First-principles data

Within HSE06 on r2SCAN geometries, a Zn atom (neighbours O at 1.83 and 2.01 Å; H at 1.54 Å; nearest metal Ga at 3.03 Å; 1.54 Å from the defect) at an O vacancy holding one H (charge +1; as H on metal; the missing O was bonded to 1 Ga and 3 Zn; nearest metals Zn at 2.0 Å, Zn at 2.0 Å, Ga at 2.1 Å, Zn at 2.1 Å and Ga at 3.2 Å) in amorphous Ga-Zn oxide (Ga:Zn = 1:1) (remark: such values missed their lab check; a learned potential made the glass) is found to have an electric quadrupole interaction constant C_Q(⁶⁷Zn) of 51.4 MHz and a η (EFG) of 0.81.
Within r2SCAN with semicore states, a Zn atom (bonded to 5 O at 1.95 to 2.23 Å) in amorphous In-Zn oxide (In:Zn = 1:5) (defect-free, quenched sample 4) (remark: such values missed their lab check; a learned potential made the glass) is found to have an electric quadrupole interaction constant C_Q(⁶⁷Zn) of 6.9 MHz.